Computed values

Compound  System  Theory  Remark  Result
low-density amorphous InGaZnO₄ (4.75 g/cm³)  O atom (bonded to 3 In and 1 Zn; 3.46 Å from the defect) at an O vacancy (charge 0; the missing O was bonded to 2 In and 1 Zn; nearest metals In at 1.8 Å, Zn at 2.2 Å, In at 2.5 Å, Ga at 3.3 Å and In at 3.6 Å)  HSE06 on r²SCAN geometries  such values missed their lab check; a learned potential made the glass; includes a lasting rearrangement of the glass  ¹⁷O C_Q 3.63 MHz
cubic zinc-blende Al₀.₈₃Sc₀.₁₇N with 4.17% of the cations substituted by Gd  fully relaxed, single Al₃₈Sc₈Gd₂N₄₈ SQS  r²SCAN  not checked against measurements  cell parameter a 4.494 Å
diffusion of the Si self-interstitial in bulk C11b MoSi2  -  r²SCAN  not checked against measurements  migration barrier E_m 0.42 eV
rocksalt MgO  point defect Pt_{Mg}, +2 charge state, 1 × 10²⁰ defects per cm³, excluding phonon scattering by free carriers  r²SCAN + T-matrix and Boltzmann transport  this method missed its lab check on dopants that give free carriers; the defect's scattering is probably a little low  relative lowering of the 300 K lattice thermal conductivity 34 %; thermal resistivity increment ΔW (300 K) 9.4 m K/kW